DFT results

Compound & Space group & Case & Theory & Remark & Result \\
\hline
diamond cubic Si & Fd-3m & interstitial N next to interstitial O, charge 0, spin 1/2, about Cs symmetry, nucleus: O with 2 Si at 1.64 to 1.66 Å, part of the defect, 2.87 Å from the atom with the most spin & HSE06 & this charge is never the stable one & net p spin on the atom (in its PAW sphere) 0.001 electrons \\
a-TiO$_2$ with an OH site density of 4.1 sites/nm² & - & reaction O-H* + Hf(NMe2)4 → O-Hf(NMe2)3* + HNMe2 (Hf(NMe2)4 = tetrakis(dimethylamido)hafnium) at a full inhibitor layer of trimethoxy(propyl)silane (bound by Si(nPr)(OMe)3 + H* → SiC5H13O2* + CH4O; 2.0 per nm²), supercell area of 1.46 nm² & HSE06-D3(BJ)//r2SCAN+rVV10 & not checked against measurements; one patch of a glass that a learned potential made; other bonds change too & reaction energy (from the separated reactants to the adsorbed products) -1.67 eV; reaction energy (from the separated reactants to the separated products) -1.03 eV \\